First-principles data

Within TM, iridium silicide (IrSi2) [Cmce, orthorhombic] is found to have an E_form of -0.57 eV/atom.

Within MACE-MPA-0 (machine-learned potential), copper mercury gallium telluride (CuHg2GaTe4) [Cm, monoclinic] (remark: without LO-TO splitting) is found to have an ω_max(Γ) of 174 1/cm.

Within PET-MAD-S 1.6 (machine-learned potential), sphalerite ZnTe (-1% (001) biaxial strain) is found to have an isotropic average of the lattice thermal conductivity tensor at 300 K of 30.96 W m-1 K-1, a κph(300 K) perpendicular to the c axis of 30.80 W m-1 K-1, a lattice thermal conductivity in the c direction at 300 K of 31.28 W m-1 K-1 and an average lattice thermal conductivity of the isotopically pure crystal at 300 K of 32.64 W m-1 K-1. When unstrained ZnTe (F-43m) is measured, the thermal conductivity is 0.18 W/(cm K) (300 K, lattice part). When unstrained ZnTe (cubic, F-43m) is measured, the thermal conductivity is 0.18 W/(cm K) (300 K).

Within SCAN+rVV10, Rb4HClBr2 [P2/m] is found to have a volume per atom of 35.8 A^3/atom.

Cd2SSe [I-42d] was studied in GW (G0W0@r2SCAN), where its calculated minimum direct energy gap equals 1.834 eV.

Within r2SCAN meta-GGA, La2AsSe [P4/mmm] (remark: without LO-TO splitting) is found to have an ω_max(Γ) of 174 1/cm.

zinc scandium aluminum sulfide (Zn3ScAlS6) [R3m, rhombohedral] was studied in HSE06+D3(BJ), where its volume per atom equals 19.6 A^3/atom.

the V-Ni compound VNi [P21/m, monoclinic] was studied in HSE12s, where its volume per atom equals 11.4 A^3/atom.

PdCu2Sn4 [R-3m] was studied in DFT (PBEsol), where its density of states within about 0.2 eV of the Fermi energy equals 0.368 states/eV per atom, its modulus of rigidity (Hill average) equals 31.44 GPa, its Hill Young's modulus EH equals 84.49 GPa, its second-order elastic constant C11 equals 125.5 GPa, its second-order elastic constant C12 equals 80.89 GPa and its second-order elastic constant C13 equals 63.50 GPa.

sodium thorium arsenide (Na2ThAs2) [P-3m1, trigonal] (+1.2% (11-20) biaxial strain) was studied in PET-OMat-S (machine-learned potential) (remark: without LO-TO splitting), where its ω_max(Γ) equals 188 1/cm.

Within MACE-MPA-0 (machine-learned potential), rubidium potassium sulfide (RbKS) [Pnma, orthorhombic] is found to have an E_form of -1.03 eV/atom.

Within optB88-vdW, the V-Nb compound VNb2 [I4/mmm, tetragonal] (remark: without LO-TO splitting) is found to have an ω_max(Γ) of 202 1/cm.